## CaPtSbO6 [P-31c]
HSE results
largest sphere-integrated Pt moment magnitude: 0.38 Bohr magnetons
largest sphere-integrated O moment magnitude: 0.22 Bohr magnetons

## Ba3LaTi2O9 [P-3m1]
HSE results
largest sphere-integrated O moment magnitude: 0.59 Bohr magnetons

## Sr3Fe(CN)3 [P-3]
HSE results
largest sphere-integrated Fe moment magnitude: 1.28 Bohr magnetons

## Na3Fe2Cl8 [C2/m]
HSE results
largest sphere-integrated Fe moment magnitude: 4.09 Bohr magnetons
largest sphere-integrated Cl moment magnitude: 0.16 Bohr magnetons

## Na2CeYF8 [I-4m2]
HSE results
largest sphere-integrated Ce moment magnitude: 0.95 Bohr magnetons

## CdPa4O10 [I4/m]
HSE results
largest sphere-integrated Pa moment magnitude: 0.59 Bohr magnetons

## Sr2CoTiO6 [P4/mmm]
HSE results
largest sphere-integrated Co moment magnitude: 2.63 Bohr magnetons
largest sphere-integrated O moment magnitude: 0.11 Bohr magnetons

## Rb4NpO6 [R-3c]
HSE results
largest sphere-integrated O moment magnitude: 0.15 Bohr magnetons

## Fe3(AsO4)2(O2)4 [P-1]
HSE results
largest sphere-integrated Fe moment magnitude: 3.91 Bohr magnetons
largest sphere-integrated O moment magnitude: 0.51 Bohr magnetons

## Sr2RhZrO6 [Fm-3m]
HSE results
largest sphere-integrated Rh moment magnitude: 0.64 Bohr magnetons

## SrPtIO6 [P312]
HSE results
largest sphere-integrated O moment magnitude: 0.13 Bohr magnetons

## KCe2S6 [Immm]
HSE results
largest sphere-integrated Ce moment magnitude: 0.98 Bohr magnetons

## Rb2NiBr2Cl2 [Cmmm]
HSE results
largest sphere-integrated Ni moment magnitude: 1.66 Bohr magnetons

## Mn2BrCl5 [Amm2]
HSE results
largest sphere-integrated Mn moment magnitude: 4.02 Bohr magnetons
largest sphere-integrated Br moment magnitude: 0.11 Bohr magnetons

## CsCoFe2Cl8 [P-1]
HSE results
largest sphere-integrated Fe moment magnitude: 4.05 Bohr magnetons
largest sphere-integrated Co moment magnitude: 2.67 Bohr magnetons
largest sphere-integrated Cl moment magnitude: 0.18 Bohr magnetons

## LaRh2O5 [Pnma]
HSE results
largest sphere-integrated Rh moment magnitude: 0.44 Bohr magnetons
largest sphere-integrated O moment magnitude: 0.21 Bohr magnetons

## MgRhAsO6 [P-31c]
HSE results
largest sphere-integrated Rh moment magnitude: 0.82 Bohr magnetons
largest sphere-integrated O moment magnitude: 0.21 Bohr magnetons

## Rb2KPa3S8 [R3m]
HSE results
largest sphere-integrated Pa moment magnitude: 0.90 Bohr magnetons

## Fr2CuF8 [I4/mmm]
HSE results
largest sphere-integrated Cu moment magnitude: 0.54 Bohr magnetons
largest sphere-integrated F moment magnitude: 0.20 Bohr magnetons

## Cs2Ce2ScS6 [C2/m]
HSE results
largest sphere-integrated Ce moment magnitude: 0.99 Bohr magnetons

## NiAuI4 [C2/m]
HSE results
largest sphere-integrated Ni moment magnitude: 1.56 Bohr magnetons
largest sphere-integrated Au moment magnitude: 0.29 Bohr magnetons
largest sphere-integrated I moment magnitude: 0.25 Bohr magnetons

## LiSr2OsO6 [Fm-3m]
HSE results
largest sphere-integrated Os moment magnitude: 0.52 Bohr magnetons

## ordered Cs1.5Li0.5CuBr4 [P-3m1]
HSE results
largest sphere-integrated Cu moment magnitude: 0.64 Bohr magnetons

## AgPdTeO6 [P-31c]
HSE results
largest sphere-integrated Ag moment magnitude: 0.58 Bohr magnetons
largest sphere-integrated O moment magnitude: 0.12 Bohr magnetons